[r2SCAN meta-GGA] ZrMo2O8 in P4/nnc: magnetic moment = 0.00 μB/atom
[HSE06 hybrid DFT] La7Ti8Sb8O45(BO3) in P3: magnetic moment = 0.00 μB/atom
[r2SCAN+rVV10] ordered AlSb0.2As0.8 in I-4: magnetic moment = 0.00 μB/atom
[r2SCAN+rVV10] θ-TaN: magnetic moment = 0.00 μB/atom
[HSE06 hybrid DFT] In4Al2Si3O11 in P21212: magnetic moment = 0.00 μB/atom
[rev-vdW-DF2] CuGa2Al(NH3)Se5 in Pmn21: magnetic moment = 0.00 μB/atom
[HSEsol] KCd26Se26I in F-43m: magnetic moment = 0.00 μB/atom
[HSE06 hybrid DFT] Na4ZnTeO6 in C2/m: magnetic moment = 0.00 μB/atom
[r2SCAN meta-GGA] Sm5Ag8In3 in Pm-3m (remark: 4f moments left out): magnetic moment = 0.00 μB/atom
[r2SCAN meta-GGA] Mn2B in Cmcm: magnetic moment = 0.00 μB/atom
[r2SCAN meta-GGA] NiTh2O4 in P-3m1 (remark: the magnetic order is undecided): magnetic moment = 0.11 μB/atom
[r2SCAN meta-GGA] Ta4RePt2 in I4/mmm: magnetic moment = 0.00 μB/atom
[r2SCAN+U] KV15F48 in P-1 (remark: the magnetic order is undecided): magnetic moment = 0.44 μB/atom
[r2SCAN meta-GGA] PdTiCl6 in Fdd2: magnetic moment = 0.00 μB/atom
[r2SCAN+rVV10] LiAsTeO6 in P-31c: magnetic moment = 0.00 μB/atom
[r2SCAN meta-GGA] La15Pt44B16 in I4/mmm: magnetic moment = 0.00 μB/atom
[r2SCAN meta-GGA] CsGaTe2 in I4/mcm: magnetic moment = 0.00 μB/atom
[r2SCAN meta-GGA] Ni3GeSe2 in P63/mmc (remark: the magnetic order is undecided): magnetic moment = 0.10 μB/atom
[HSE06 hybrid DFT] Li2ZnGeS4 in Pc: magnetic moment = 0.00 μB/atom
[r2SCAN+U] Ba6Mg2CrTaMo2O18 in Immm: magnetic moment = 0.00 μB/atom
[r2SCAN0] BaMgH3F in Pnma: magnetic moment = 0.00 μB/atom
[r2SCAN meta-GGA] RaLu2Se4 in Pnma: magnetic moment = 0.00 μB/atom
[r2SCAN meta-GGA] LaBiGeO6 in P312: magnetic moment = 0.00 μB/atom
[r2SCAN meta-GGA] Y2AlSi2 in Immm: magnetic moment = 0.00 μB/atom